DFT results

When In2Ga2SiO8 (space group C2/m) is calculated with SevenNet-0 (machine-learned potential), the shear modulus (Hill average) is 57.83 GPa, the Young's modulus (Hill average) is 154.1 GPa, the Poisson's ratio (Hill average) is 0.332, the longitudinal speed of sound in a polycrystal is 6.545 km/s, the transverse speed of sound in a polycrystal is 3.282 km/s and the elastic Debye temperature is 472.3 K.
When Fe5Co2PdNi2 (space group P4/mmm) (at 4 GPa) is calculated with vdW-DF-cx, the density of states within about 0.2 eV of the Fermi level is 1.165 states/eV per atom, the spin polarisation near the Fermi level is -74.91 % and the largest spin moment on one atom is 2.839 μB.
We ran PET-OMAD-S (machine-learned potential) on Ga3Al3NSb5 (space group Pmm2) and found that its volume is 25.1 Å³ per atom.
We ran PBE on HfTiGeSi3 (space group C2) (-1.2% biaxial strain in the (001) plane) and found that its density of states within about 0.2 eV of the Fermi level is 0.350 states/eV per atom, its energy relative to the unstrained cell is 4.360 meV/atom and its mean in-plane stress, positive in tension is -3.735 GPa.